First-principles data

formula	system	functional	remark	bond dissociation energy at 0 K [eV]
dissociation of WCl2(NH2) into WCl(NH2) and Cl in the gas phase	-	ωB97M-V//ωB97X-D3(BJ)	not checked against measurements; a ground state's spin is unsure	4.65
gas-phase dissociation GaEtCl2 → GaEtCl + Cl	-	ωB97M-V//ωB97X-D3(BJ)	not checked against measurements	4.36
gas-phase dissociation ZnMe(hfac) → Zn(hfac) + CH3	hfac: hexafluoroacetylacetonato	r2SCAN-D4//ωB97X-D3(BJ)	not checked against measurements	2.95
dissociation of SbCl2(SH) into SbCl(SH) and Cl in the gas phase	-	r2SCAN-D4//ωB97X-D3(BJ)	not checked against measurements	3.35
dissociation of gaseous Co(CO) into Co and CO	-	B2GP-PLYP-D3(BJ)//ωB97X-D3(BJ)	not checked against measurements	1.00
gas-phase As(OH)3 fragmentation yielding As(OH)2 and OH	-	PBE0-D3(BJ)//ωB97X-D3(BJ)	not checked against measurements	3.77
dissociation of HNCO into NCO and H in the gas phase	parent molecule: isocyanic acid	B2GP-PLYP-D3(BJ)//ωB97X-D3(BJ)	not checked against measurements	4.73
dissociation of SiF3O into SiF3 and O in the gas phase	-	r2SCAN-D4//ωB97X-D3(BJ)	not checked against measurements	4.93